Computed values

When a $\mathrm{Sn_{Al}}$ center in ZnAl [P$\bar{6}$m2, #187] (1 in 18) is calculated with PBE+D3 (remark: doubtful: it includes the strain energy of another functional's geometry), the substitution energy E$_{sub}$ is 0.83 eV.